We ran r²SCAN on CuCoCr4S8 (#216) and found that its magnetisation is 0.40 T and its spin polarisation at Fermi level is 76 %.
When SrCaAl2Si2 (#164) is calculated with r²SCAN, the colour CIELAB (L*) is 67, the colour CIELAB (a*) is -6, the colour CIELAB (b*) is -8 and the colour CIELAB (C*) is 10.
We ran r²SCAN on K2LiRhH6 (#164) and found that its quadrupole coupling size (Li) is 0.299 MHz, its highest NQR line (Li) is 0.150 MHz, its field gradient Vzz (Rh) is 1.26 ×10²¹ V/m², its field gradient's asymmetry (Rh) is 0.00, its field gradient Vzz (H) is 0.97 ×10²¹ V/m² and its field gradient's asymmetry (H) is 0.16.
When CaIn2Bi3 (#15) is calculated with r2SCAN+rVV10, the states at Fermi level with spin-orbit coupling is 0.44 per eV per atom.
When M-SmTaO4 is calculated with r2SCAN shifted to the HSE06 gap (remark: 4f levels left out), the onset of direct absorption at 1 per μm is 5.97 eV, the computed onset above band gap is 0.27 eV, the onset of direct absorption at 10 per μm is 6.27 eV, the direct absorption at 589 nm is 0.00 per μm and the efficiency of an ideal solar cell 0.5 μm thick by direct absorption is 0.0 %.
We ran r²SCAN on CaNi3CuB (P6/mmm) and found that its formation energy is -0.3 eV/atom.
When Na4VS4 (#121) is calculated with r2SCAN+rVV10, the distance to the next valence band of its spin is 1.49 eV.
We ran r2SCAN+rVV10 on Ba3In2Te6 (#15) and found that its field gradient Vzz (In) is 7.75 ×10²¹ V/m², its field gradient's asymmetry (In) is 0.85, its quadrupole coupling size (In) is 145 MHz and its highest NQR line (In) is 22.6 MHz.